Computed values

formula; symmetry; system; theory; remark; ΔE_sub [eV]
Sc2Ni12P7; P-6; Ta substituting for Sc (15-fold site), 1 in 4; r²SCAN+SOC; -; 2.28
Pb2CdSnTe4; P4mm; Cl substituting for Te (next to 1 Cd, 1 Pb and 4 Sn), 1 in 16; LDA; -; -0.74
KCNSe; P2_1/c; Rb incorporated on the K sublattice, 1 in 8; HSE06; -; -0.01
Pt5SnSb; P4/mmm; Bi incorporated on the Sb sublattice, 1 in 4; r2SCAN; -; 1.05
Y2Pd6B; Fm-3m; Zn incorporated on the Pd sublattice, 1 in 24; PBEsol; -; 1.39
Cu3AsS4; P-43m; Li substituting for As, 1 in 8; r2SCAN; -; -1.07
InAlPSb; P3m1; Sn incorporated on the Sb sublattice (next to 1 Al and 3 In), 1 in 18; SevenNet-l3i5 (machine-learned potential); -; 0.33
Nb2Fe3Co; P6_3/mmc; Cu incorporated on the Fe sublattice, 1 in 18; PBEsol; -; 0.68
MgO8Cl2; P2_1/c; N incorporated on the O sublattice (site 4 of 4), 1 in 32; SevenNet-0 (machine-learned potential); -; 4.09
MgZn3Se3Te; P3m1; Sb substituting for Te, 1 in 4; GAM; doubtful: it includes the strain energy of another functional's geometry; 1.40
ZrS3; P2_1/m; Zn incorporated on the S sublattice (site 2 of 3), 1 in 36; rVV10; doubtful: the k-mesh, or the interpolation on it, may be too coarse; 0.56
Hf4Se7Te; P3m1; Cl incorporated on the Se sublattice (site 4 of 7), 1 in 21; rev-vdW-DF2; -; -0.54
Zr4CuAs; P4/mcc; Li substituting for Cu, 1 in 4; HSE06; doubtful: it includes the strain energy of another functional's geometry; 1.17
D022 VAl3; -; Sn incorporated on the Al sublattice (site 2 of 2), 1 in 27; PBEsol; -; 0.98
RbSr2BiO5; Immm; N incorporated on the O sublattice (6-fold site), 1 in 20; WC; doubtful: it includes the strain energy of another functional's geometry; 4.72
SrAu2ZnSn; I-4m2; Co substituting for Zn, 1 in 5; vdW-DF2; doubtful: it includes the strain energy of another functional's geometry; 0.74
TaS2; -; As incorporated on the S sublattice in a sheet, 1 in 24; optPBE-vdW; doubtful: it includes the strain energy of another functional's geometry; 1.78
In7GaAs6Sb2; Pm; Pb substituting for In (site 6 of 7), 1 in 14; PBEsol; -; 0.99
Ga2AlAsSb2; Cm; Ge substituting for Al, 1 in 6; SevenNet-l3i5 (machine-learned potential); -; 0.93
Pb4Sn3S4Se3; Cm; Sb incorporated on the S sublattice (site 3 of 4), 1 in 12; r2SCAN; doubtful: it includes the strain energy of another functional's geometry; 1.97
ilmenite-type CaSnO3; -; Ag incorporated on the Ca sublattice, 1 in 8; PBEsol; -; 7.13
Ca5GaGe2; I4/mcm; In incorporated on the Ge sublattice, 1 in 8; PBEsol; -; 0.94
Pt2PdAl; P4/mbm; Zn incorporated on the Al sublattice, 1 in 8; HSE06; -; 1.43
CoSe; R3m; P incorporated on the Se sublattice, 1 in 15; SOGGA; doubtful: it includes the strain energy of another functional's geometry; -0.21